CoFI (P21/m, #11)
functional: BEEF-vdW
maximum site-projected spin moment: 2.521 μ_B

Si3CSn2 (Imm2, #44)
functional: HSE06
E_form: 0.53 eV atom⁻¹

Cs2Li2SeTe (P4mm)
functional: HSE06
calculated band gap: 3.13 eV

SrLaCo2N2 (P-4m2, #115)
functional: PBEsol
min. optical phonon freq. at Γ (imag. as negative): 97.08 cm^-1

wurtzite magnesium telluride, +0.75% isotropic strain within the (0001) plane
functional: PBEsol
min. optical phonon freq. at Γ (imag. as negative): 37.02 cm^-1
orientation-averaged phonon thermal conductivity at 300 K: 8.938 W m-1 K-1
phonon thermal conductivity perpendicular to the c-axis at 300 K: 8.486 W m-1 K-1
lattice thermal conductivity κL along c at 300 K: 9.841 W m-1 K-1
lattice thermal conductivity (κxx + κyy + κzz)/3 at 300 K with one isotope per element: 9.194 W m-1 K-1

Zn5SSe4 (R3m), -1.2% biaxial strain in the (11-20) plane
functional: PBEsol
remark: without LO-TO splitting
top zone-centre optical mode: 322 cm^-1

YPdAg4 (R3m, #160)
functional: MACE-MPA-0 (machine-learned potential)
E_form: -0.30 eV atom⁻¹

InAl2NAs2 (Cm)
functional: MS-B86bl
E_form: -0.37 eV atom⁻¹

HfTh2O3I6 (Cm, #8)
functional: DD-RSH-CAM+SOC
calculated band gap: 2.13 eV

MnCoPtAl (F-43m, #216)
functional: LDA
calculated band gap: 0.00 eV

ZrV2N (P4/nmm, #129)
functional: SevenNet-l3i5 (machine-learned potential)
volume: 13.5 A^3/atom

Na2SnCd2Te4 (C2/m, #12)
functional: PBEsol
remark: doubtful
harmonic average of the effective mass of holes over crystal directions: 0.396 m0